- Ag3Zn5 [Cmmm]: r²SCAN interband imaginary permittivity ε″ at 3 eV 13, interband imaginary permittivity ε″ at 5 eV 2.6
- tetragonal Sc$_{3}$SiC [P4/mbm, #127]: r²SCAN interband imaginary permittivity ε″ at 3 eV 14, interband imaginary permittivity ε″ at 5 eV 8.0
- tetragonal IrSrGe$_{3}$ [I4mm, #107]: r²SCAN interband imaginary permittivity ε″ at 0.5 eV 40, interband imaginary permittivity ε″ at 0.75 eV 36, interband imaginary permittivity ε″ at 1 eV 37, interband imaginary permittivity ε″ at 1.25 eV 39, interband imaginary permittivity ε″ at 1.5 eV 39, interband imaginary permittivity ε″ at 2 eV 13
- trigonal InBi$_{4}$Te$_{7}$ [P-3m1, #164]: r²SCAN+rVV10 interband imaginary permittivity ε″ at 3 eV 20, interband imaginary permittivity ε″ at 5 eV 2.6
- hexagonal RhMoP$_{2}$ [P6$_{3}$/mmc, #194]: r²SCAN interband imaginary permittivity ε″ at 3 eV 17, interband imaginary permittivity ε″ at 5 eV 11
- tetragonal Al$_{3}$Zn$_{4}$CuY$_{2}$ [P-4m2, #115]: r²SCAN interband imaginary permittivity ε″ at 3 eV 16, interband imaginary permittivity ε″ at 5 eV 7.8
- orthorhombic Sn$_{5}$In$_{6}$Ca [Immm, #71]: r²SCAN interband imaginary permittivity ε″ at 0.5 eV 204, interband imaginary permittivity ε″ at 0.75 eV 106, interband imaginary permittivity ε″ at 1 eV 80, interband imaginary permittivity ε″ at 1.25 eV 57, interband imaginary permittivity ε″ at 1.5 eV 47, interband imaginary permittivity ε″ at 2 eV 28
- rhombohedral Al$_{8}$Sc$_{3}$Y [R3m, #160]: r²SCAN interband imaginary permittivity ε″ at 3 eV 14, interband imaginary permittivity ε″ at 5 eV 9.0